Se6VZr2 (R-3, no. 148), sheet, number of layers: 1; BEEF-vdW; magnetic moment per atom: 0.12 Bohr magnetons per atom
Al2MnO4 spinel (Fd-3m, no. 227); SCAN (remark: not the ground state); magnetic moment per atom: 0.71 Bohr magnetons per atom
AuMnZn2(100) (I-4m2, no. 119), 8.0-Å-thick slab; PBEsol; magnetic moment per atom: 0.97 Bohr magnetons per atom
BaBi4CaMn4 (Pm, no. 6); r2SCAN (remark: not the ground state); magnetic moment per atom: 1.70 Bohr magnetons per atom
Te2V (R3m, no. 160), sheet, number of layers: 1; r2SCAN+D3(BJ)+SOC; magnetic moment per atom: 0.34 Bohr magnetons per atom
Lu6IrO12 (R-3); PBEsol; magnetic moment per atom: 0.16 Bohr magnetons per atom
FePd3Cu (Cmcm), (100) surface, 5.8 Å film; PBEsol; magnetic moment per atom: 0.87 Bohr magnetons per atom
NNi6Pd2, (111) film, film thickness ~8 Å, plane indexed on the ordered lattice, Cu replacing the outermost Ni atoms; rVV10; magnetic moment per atom: 0.10 Bohr magnetons per atom
Co2NiRhRu (Cm, no. 8); WC; magnetic moment per atom: 0.65 Bohr magnetons per atom
B20 MnSi; PBEsol; magnetic moment per atom: 0.46 Bohr magnetons per atom; vs lab value: saturation moment per atom = 0.2 μB (B20, spontaneous moment per Mn; helimagnetic in zero field)
Co5CuGa4 (P4/mmm), (101) surface, 11.1 Å film; HSE06; magnetic moment per atom: 0.72 Bohr magnetons per atom
CrMnRuSb(110) (F-43m, no. 216), 6.5-Å-thick slab; HSE06; magnetic moment per atom: 2.01 Bohr magnetons per atom
Ge3Ru4V(100) (I4/mmm, no. 139), 10.6-Å-thick slab; r2SCAN+D3(BJ)-ATM; magnetic moment per atom: 0.00 Bohr magnetons per atom
ordered LaP0.8As0.2, (001) film, t_film ≈ 11 Å, surface ∥ parent {110}_cubic, outermost La → Nd; PBEsol; magnetic moment per atom: 0.64 Bohr magnetons per atom
CoPtZn2 (Fm-3m), (110) surface, 4.2 Å film; HSE03; magnetic moment per atom: 0.50 Bohr magnetons per atom
Co2MnTa (Fm-3m, no. 225); PBEsol; magnetic moment per atom: 1.44 Bohr magnetons per atom